rVV10 run on Ge2Sb2Se5 in R3m, #160 finished: formation energy from the elements = -0.2 eV/atom
mBEEF run on CdSnTe2 in R-3m, #166 (remark: doubtful: it includes the strain energy of another functional's geometry) finished: formation energy from the elements = -0.3 eV/atom